{"compound": "Ta2CO", "space_group": "P4/mmm, No. 123", "system": "on the lattice of Zr2CO", "method": "MACE-MPA-0 (machine-learned potential)", "lowest zone-centre optic mode frequency (negative when imaginary) [1/cm]": 75.92}
{"compound": "Al4SiC4", "space_group": "P63mc", "system": "-0.75% biaxial strain in the (0001) plane", "method": "HSE", "lowest zone-centre optic mode frequency (negative when imaginary) [1/cm]": 84.48}
{"compound": "Ba2Pb2As2O", "space_group": "I4/mmm", "method": "MACE-MPA-0 (machine-learned potential)", "lowest zone-centre optic mode frequency (negative when imaginary) [1/cm]": -66.01}
{"compound": "Ti-Au compound TiAu5", "space_group": "Cmmm, No. 65", "system": "at 10 GPa", "method": "EAM (force field)", "lowest zone-centre optic mode frequency (negative when imaginary) [1/cm]": 79.01}
{"compound": "Na3As-type K3As", "space_group": "P63/mmc", "method": "GGA-PBEsol", "lowest zone-centre optic mode frequency (negative when imaginary) [1/cm]": 47.35}
{"compound": "strontium lead oxide Sr6PbO8", "space_group": "Fm-3m, No. 225", "method": "r²SCAN", "lowest zone-centre optic mode frequency (negative when imaginary) [1/cm]": 73.80, "⟨ε∞⟩": 3.555, "static refractive index n(0) averaged over directions": 1.885, "optical anisotropy Δn (ne − no)": 0.000}
{"compound": "cesium rubidium telluride Cs3RbTe2", "space_group": "P-4m2, No. 115", "system": "+0.75% biaxial strain in the (001) plane", "method": "PET-OMat-S (machine-learned potential)", "lowest zone-centre optic mode frequency (negative when imaginary) [1/cm]": 33.05}
{"compound": "Ga2BP3", "space_group": "I-4m2", "method": "PET-OMat-S (machine-learned potential)", "lowest zone-centre optic mode frequency (negative when imaginary) [1/cm]": 97.15}
{"compound": "Ga5N2As3", "space_group": "R3m, No. 160", "system": "on the lattice of Ga5N2P3", "method": "GGA-PBEsol", "lowest zone-centre optic mode frequency (negative when imaginary) [1/cm]": 34.68}
{"compound": "SnGe7", "space_group": "I-42m", "method": "DFT-LDA", "lowest zone-centre optic mode frequency (negative when imaginary) [1/cm]": 70.25}
{"compound": "L12 PtPd3", "system": "-2% biaxial strain in the (001) plane", "method": "DFT-LDA", "lowest zone-centre optic mode frequency (negative when imaginary) [1/cm]": 141.2}
{"compound": "MnFe2Ni3", "space_group": "P4/mmm", "method": "GGA-PBEsol", "lowest zone-centre optic mode frequency (negative when imaginary) [1/cm]": 139.9}